crystal & system & method & remark & result \\
\hline
the aqueous equilibrium [Ti(OH)4(H2O)2] + C2H6O2 ⇌ [Ti(C2H5O2)(OH)3] + 3 H2O & ligand, in any protonation state: ethylene glycol & PBE0-D3(BJ)/SMD//B3LYP-D4 with 12 explicit outer waters & not checked against measurements, and ωB97M-V/SMD's mean absolute error on binding constants is 1.8 log units & common logarithm of the reaction equilibrium constant at 25 °C 5.1 \\
the aqueous equilibrium [NbO(OH)3(H2O)2] + C4H6O6 ⇌ [Nb(C4H4O6)(OH)3(H2O)] + 2 H2O & ligand, in any protonation state: L-tartrate & ωB97M-V/C-PCM//B3LYP-D4 with no outer waters & not checked against measurements, and ωB97M-V/SMD's mean absolute error on binding constants is 8.1 log units & common logarithm of the reaction equilibrium constant at 25 °C 6.6 \\
reaction of [TaO(OH)3(H2O)2] with HF in water to give [TaF(OH)4(H2O)] and H2O & - & ωB97M-V/C-PCM//B3LYP-D4 with no outer waters & not checked against measurements, and ωB97M-V/SMD's mean absolute error on binding constants is 8.1 log units & common logarithm of the reaction equilibrium constant at 25 °C 12.4 \\
reaction of [VO(OH)3] with C2H5NO2 in water to give [VO2(C2H4NO2)(H2O)] and H2O & ligand, in any protonation state: glycinate & LC-ωPBE-D3(BJ)/SMD//B3LYP-D4 with no outer waters & not checked against measurements, and ωB97M-V/SMD's mean absolute error on binding constants is 8.1 log units & common logarithm of the reaction equilibrium constant at 25 °C 1.3 \\
uptake of Cl⁻ and H⁺ by [SnCl3(OH)3]²⁻ in water to form [SnCl4(OH)2]²⁻ with loss of H2O & - & PBE0-D3(BJ)/SMD//B3LYP-D4 with no outer waters and a literature proton hydration energy & not checked against measurements, and ωB97M-V/SMD's mean absolute error on binding constants is 8.1 log units & common logarithm of the reaction equilibrium constant at 25 °C 12.7 \\
binding of neutral C2H6O2 to [WO2(OH)2(H2O)2] in water yielding [WO2(C2H5O2)(OH)(H2O)] and 2 H2O & ligand, in any protonation state: ethylene glycol & DLPNO-CCSD(T)/CBS//B3LYP-D4 plus ωB97M-V/SMD solvation with no outer waters & not checked against measurements, and ωB97M-V/SMD's mean absolute error on binding constants is 8.1 log units & common logarithm of the reaction equilibrium constant at 25 °C 3.9 \\
the aqueous equilibrium [Ge(OH)4] + C2H6O2 ⇌ [Ge(C2H5O2)(OH)3] + H2O & ligand, in any protonation state: ethylene glycol & ωB97M-V/SMD//B3LYP-D4 with 12 explicit outer waters plus a DLPNO-CCSD(T) correction found without them & not checked against measurements, and ωB97M-V/SMD's mean absolute error on binding constants is 1.8 log units & common logarithm of the reaction equilibrium constant at 25 °C -0.5 \\
the aqueous equilibrium [Ta(C6H4O2)(OH)3(H2O)] + C6H6O2 ⇌ [Ta(C6H4O2)2(OH)(H2O)2] + H2O & ligand, in any protonation state: catecholate & r2SCAN-D4/SMD//B3LYP-D4 with 12 explicit outer waters & not checked against measurements, and ωB97M-V/SMD's mean absolute error on binding constants is 1.8 log units & common logarithm of the reaction equilibrium constant at 25 °C 2.2 \\
aqueous-phase conversion of [TaF4(OH)2]⁻ to [TaF5(OH)]⁻ by HF with release of H2O & - & r2SCAN-D4/SMD//B3LYP-D4 with no outer waters & not checked against measurements, and ωB97M-V/SMD's mean absolute error on binding constants is 8.1 log units & common logarithm of the reaction equilibrium constant at 25 °C 8.3 \\
reaction [NbO(OH)3(H2O)2] + Cl⁻ + H⁺ ⇌ [NbOCl(OH)2(H2O)2] + H2O in aqueous solution & - & ωB97M-V/SMD//B3LYP-D4 with 12 explicit outer waters & not checked against measurements, and ωB97M-V/SMD's mean absolute error on binding constants is 1.8 log units & common logarithm of the reaction equilibrium constant at 25 °C -0.7; standard reaction Gibbs energy at 25 °C 4.0 kJ mol⁻¹ \\
the aqueous equilibrium [NbO(OH)3(H2O)2] + C2H2O4 ⇌ [NbO(C2O4)(OH)(H2O)2] + 2 H2O & ligand, in any protonation state: oxalate & PBE0-D3(BJ)/SMD//B3LYP-D4 with no outer waters & not checked against measurements, and ωB97M-V/SMD's mean absolute error on binding constants is 8.1 log units & common logarithm of the reaction equilibrium constant at 25 °C 8.8 \\
aqueous equilibrium [ReO3(OH)(H2O)] + Cl⁻ + H⁺ ⇌ [ReO3Cl(H2O)2] & - & r2SCAN-D4/SMD//B3LYP-D4 with 12 explicit outer waters & not checked against measurements, and ωB97M-V/SMD's mean absolute error on binding constants is 1.8 log units; a species may have a lower form & common logarithm of the reaction equilibrium constant at 25 °C -5.2 \\
binding of neutral C4H6O5 to [Ti(OH)4(H2O)2] in water yielding [Ti(C4H3O5)(OH)(H2O)2] and 3 H2O & ligand, in any protonation state: L-malate & ωB97M-V/SMD//B3LYP-D4 with 12 explicit outer waters plus a DLPNO-CCSD(T) correction found without them & not checked against measurements, and ωB97M-V/SMD's mean absolute error on binding constants is 1.8 log units & common logarithm of the reaction equilibrium constant at 25 °C 13.0 \\
aqueous ligand exchange reaction [MoO4]²⁻ + C2H2O4 → [MoO3(C2O4)]²⁻ + H2O & ligand, in any protonation state: oxalate & LC-ωPBE-D3(BJ)/SMD//B3LYP-D4 with no outer waters & not checked against measurements, and ωB97M-V/SMD's mean absolute error on binding constants is 8.1 log units & common logarithm of the reaction equilibrium constant at 25 °C 13.8 \\
the aqueous equilibrium [Sn(OH)4(H2O)2] + HF ⇌ [SnF(OH)3(H2O)2] + H2O & - & DLPNO-CCSD(T)/CBS//B3LYP-D4 plus ωB97M-V/SMD solvation with no outer waters & not checked against measurements, and ωB97M-V/SMD's mean absolute error on binding constants is 8.1 log units & common logarithm of the reaction equilibrium constant at 25 °C 8.1 \\
aqueous conversion of Sn(OH)4(H2O)2, HSO4⁻ and H⁺ into Sn(SO4)(OH)2(H2O)3 plus H2O & ligand, in any protonation state: sulfate & ωB97M-V/SMD//B3LYP-D4 with 12 explicit outer waters & not checked against measurements, and ωB97M-V/SMD's mean absolute error on binding constants is 1.8 log units & common logarithm of the reaction equilibrium constant at 25 °C 4.8; standard reaction Gibbs energy at 25 °C -27.4 kJ mol⁻¹ \\
the aqueous equilibrium [TiO(H2O)5]²⁺ + C3H4O4 ⇌ [TiO(C3H4O4)(H2O)4]²⁺ + H2O & ligand, in any protonation state: malonate & PBE0-D3(BJ)/SMD//B3LYP-D4 with 12 explicit outer waters & not checked against measurements, and ωB97M-V/SMD's mean absolute error on binding constants is 1.8 log units & common logarithm of the reaction equilibrium constant at 25 °C 0.2 \\
reaction of [B(OH)3] with C2H5NO2 in water to give [B(C2H4NO2)(OH)2] and H2O & ligand, in any protonation state: glycinate & ωB97M-V/SMD//B3LYP-D4 with 12 explicit outer waters & not checked against measurements, and ωB97M-V/SMD's mean absolute error on binding constants is 1.8 log units & common logarithm of the reaction equilibrium constant at 25 °C -2.7; standard reaction Gibbs energy at 25 °C 15.4 kJ mol⁻¹ \\
the aqueous equilibrium [TaO(OH)3(H2O)2] + C3H7NO2 ⇌ [TaO(C3H7NO2)(OH)3(H2O)] + H2O & ligand, in any protonation state: L-alaninate & ωB97M-V/C-PCM//B3LYP-D4 with no outer waters & not checked against measurements, and ωB97M-V/SMD's mean absolute error on binding constants is 8.1 log units & common logarithm of the reaction equilibrium constant at 25 °C 6.4 \\
reaction of [Zr(OH)4(H2O)2] with C2H2O4 in water to give [Zr(C2O4)(OH)2(H2O)3] and H2O & ligand, in any protonation state: oxalate & ωB97M-V/SMD//B3LYP-D4 with no outer waters & not checked against measurements, and ωB97M-V/SMD's mean absolute error on binding constants is 8.1 log units & common logarithm of the reaction equilibrium constant at 25 °C 15.1; standard reaction Gibbs energy at 25 °C -86.4 kJ mol⁻¹ \\
the aqueous equilibrium [Ti(OH)4(H2O)2] + NO3⁻ + H⁺ ⇌ [TiO(NO3)(OH)(H2O)3] + H2O & ligand, in any protonation state: nitrate & LC-ωPBE-D3(BJ)/SMD//B3LYP-D4 with no outer waters and a literature proton hydration energy & not checked against measurements, and ωB97M-V/SMD's mean absolute error on binding constants is 8.1 log units & common logarithm of the reaction equilibrium constant at 25 °C 5.2 \\
binding of neutral C4H7NO4 to [TaO(OH)3(H2O)2] in water yielding [Ta(C4H5NO4)(OH)3] and 3 H2O & ligand, in any protonation state: L-aspartate & r2SCAN-D4/SMD//B3LYP-D4 with no outer waters & not checked against measurements, and ωB97M-V/SMD's mean absolute error on binding constants is 8.1 log units & common logarithm of the reaction equilibrium constant at 25 °C 7.7 \\
reaction of [Ge(HO2)(OH)3(H2O)] with H2O2 in water to give [Ge(HO2)2(OH)2(H2O)] and H2O & ligand, in any protonation state: peroxide & r2SCAN-D4/SMD//B3LYP-D4 with no outer waters & not checked against measurements, and ωB97M-V/SMD's mean absolute error on binding constants is 8.1 log units & common logarithm of the reaction equilibrium constant at 25 °C -1.9 \\
reaction [Zr(OH)4(H2O)2] + Br⁻ + H⁺ ⇌ [ZrBr(OH)3(H2O)2] + H2O in aqueous solution & - & ωB97M-V/SMD//B3LYP-D4 with 12 explicit outer waters plus a DLPNO-CCSD(T) correction found without them & not checked against measurements, and ωB97M-V/SMD's mean absolute error on binding constants is 1.8 log units & common logarithm of the reaction equilibrium constant at 25 °C 2.3 \\
ligand exchange [SbCl2(OH)2]⁻ + H⁺ + Cl⁻ → [SbCl3(OH)]⁻ + H2O in water & - & ωB97M-V/C-PCM//B3LYP-D4 with no outer waters and a literature proton hydration energy & not checked against measurements, and ωB97M-V/SMD's mean absolute error on binding constants is 8.1 log units & common logarithm of the reaction equilibrium constant at 25 °C 2.3 \\
aqueous equilibrium [SiO2(C2H3O2)(OH)]²⁻ + C2H4O2 + H2O ⇌ [Si(C2H3O2)2(OH)4]²⁻ & ligand, in any protonation state: acetate & LC-ωPBE-D3(BJ)/SMD//B3LYP-D4 with no outer waters & not checked against measurements, and ωB97M-V/SMD's mean absolute error on binding constants is 8.1 log units & common logarithm of the reaction equilibrium constant at 25 °C 3.3 \\
substitution equilibrium [Hf(OH)6]²⁻ + C4H6O6 ⇄ [Hf(C4H3O6)(OH)3(H2O)]²⁻ + 2 H2O in aqueous medium & ligand, in any protonation state: L-tartrate & DLPNO-CCSD(T)/CBS//B3LYP-D4 plus ωB97M-V/SMD solvation with no outer waters & not checked against measurements, and ωB97M-V/SMD's mean absolute error on binding constants is 8.1 log units & common logarithm of the reaction equilibrium constant at 25 °C 23.4 \\
the aqueous equilibrium [Ti(OH)4(H2O)2] + HSO3⁻ + H⁺ ⇌ [Ti(SO3)(OH)2(H2O)2] + 2 H2O & ligand, in any protonation state: sulfite & r2SCAN-D4/SMD//B3LYP-D4 with no outer waters and a literature proton hydration energy & not checked against measurements, and ωB97M-V/SMD's mean absolute error on binding constants is 8.1 log units & common logarithm of the reaction equilibrium constant at 25 °C 9.7 \\
binding of neutral C6H5NO2 to [TaO(OH)3(H2O)2] in water yielding [TaO(C6H4NO2)(OH)2(H2O)] and 2 H2O & ligand, in any protonation state: picolinate & PBE0-D3(BJ)/SMD//B3LYP-D4 with 12 explicit outer waters & not checked against measurements, and ωB97M-V/SMD's mean absolute error on binding constants is 1.8 log units & common logarithm of the reaction equilibrium constant at 25 °C 6.6 \\
the aqueous equilibrium [CrOF4(H2O)] + HF ⇌ [CrF5(OH)] + H2O & - & LC-ωPBE-D3(BJ)/SMD//B3LYP-D4 with no outer waters & not checked against measurements, and ωB97M-V/SMD's mean absolute error on binding constants is 8.1 log units & common logarithm of the reaction equilibrium constant at 25 °C -40.3 \\
the aqueous equilibrium [Ti(OH)4(H2O)2] + C2H8O7P2 ⇌ [TiO(C2H6O7P2)(H2O)3] + 2 H2O & ligand, in any protonation state: 1-hydroxyethane-1,1-diphosphonate & ωB97M-V/SMD//B3LYP-D4 with no outer waters & not checked against measurements, and ωB97M-V/SMD's mean absolute error on binding constants is 8.1 log units & common logarithm of the reaction equilibrium constant at 25 °C 18.3; standard reaction Gibbs energy at 25 °C -104.3 kJ mol⁻¹ \\
the aqueous equilibrium [VO(OH)3] + HF ⇌ [VOF(OH)2] + H2O & - & PBE0-D3(BJ)/SMD//B3LYP-D4 with 12 explicit outer waters & not checked against measurements, and ωB97M-V/SMD's mean absolute error on binding constants is 1.8 log units; a species often fell apart among outer waters & common logarithm of the reaction equilibrium constant at 25 °C 1.9 \\